DFT results

We ran HSE on Pt5NiGeSi2 (I-4m2) and found that its calculated band gap is 0.00 eV.

When a neutral Ga vacancy (site 5 of 5) in InGa5As3Sb3 (Pmm2) (24-atom cell, from the pure elements) is calculated with LDA (remark: doubtful: it includes the strain energy of another functional's geometry), the formation energy is 3.27 eV.

We ran GGA-PBEsol on Cd2HgC3N6 (C2/m) and found that its volume is 13.4 Å³ per atom.

We ran PET-OMAD-S (machine-learned potential) on the point defect Pb_Ga (next to 12 Ga) in HfGa7 (Fm-3m) (1-in-28 replacement) and found that its substitution energy is 0.74 eV.

When Fr3RbCuAg3 (Fmmm) is calculated with PET-MAD-S 1.6 (machine-learned potential), the volume is 43.1 Å³ per atom.

We ran r2SCAN+D3(BJ) on orthorhombic SrCuO2 and found that its density of states within about 0.4 eV of the Fermi level is 0.173 states/eV per atom.

We ran GGA-PBEsol on the point defect Sb_Si in EuPt2Si2 (C2/m) (1-in-12 replacement) and found that its lattice constant a is 5.629 Å, its lattice constant b is 10.00 Å, its lattice constant c is 4.230 Å, its mean distance from the doped site to its 5 nearest neighbours is 2.673 Å and its change in volume per atom is 2.550 %.

We ran BLYP on a (010)-oriented TiWB2 surface (Pmc2_1) (t_film = 13.4 Å) and found that its calculated band gap is 0.00 eV.